{"formula": "interstitial H near the interface of amorphous Al2O3 on amorphous InGaZnO4", "case": "4.5 Å into the amorphous InGaZnO4 from interface 1, bonded to 1 O at charge +1, bonded to 1 Ga at charge -1", "xc": "HISS", "remark": "one site in one model; one charge is only metastable; the H stays a proton, with its electrons on the stack's own atoms; its depth differs with its charge; the same calculation in HSE06 missed its lab check", "transition level above valence band of amorphous InGaZnO4 (+1/0) [eV]": 4.92}
{"formula": "V_O + N near the interface of a-SiO2 on a-InGaZnO4", "case": "1.3 angstroms inside the InGaZnO4 (amorphous) from interface 1", "xc": "HSE", "remark": "one site in one model; a metastable level; this method missed its lab check", "transition level above valence band of amorphous InGaZnO4 (+1/0) [eV]": 1.27}